First-principles data

1. lanthanum molybdenum oxide La6MoO12 [R-3, No. 148], at 4 GPa: DFT-PBEsol (remark: without LO-TO splitting) highest zone-center phonon 729 cm⁻¹
2. Cu2HgGeSe2Te2 [Fmm2, No. 42]: PET-MAD-S 1.6 (machine-learned potential) (remark: without LO-TO splitting) highest zone-center phonon 233 cm⁻¹
3. BaNiPF [P4/nmm]: DFT (LDA) computed band gap 0.00 eV
4. lanthanum nickel antimonide LaNiSb [F-43m, No. 216]: DFT (LDA) hole mass (harmonic mean over directions) 0.263 m_e, shear modulus (Hill average) 41.86 GPa, Young's modulus (Hill average) 109.7 GPa, elastic constant C11 211.9 GPa, elastic constant C12 38.17 GPa
5. Ba-Pd-Ga compound Ba2Pd3Ga [Pmm2, No. 25]: DFT-HSE06 (remark: without LO-TO splitting) highest zone-center phonon 200 cm⁻¹
6. GeSi3 [P-4m2, No. 115], +1.5% biaxial strain in the (001) plane: DFT-r2SCAN volume 21.1 Å³ per atom
7. Zn5SeS3Te [Cm, No. 8]: DFT-HSE06 computed band gap 2.11 eV
8. magnesium cadmium mercury sulfide Mg3Cd2HgS6 [P3m1, No. 156]: DFT-HSE06 volume 24.2 Å³ per atom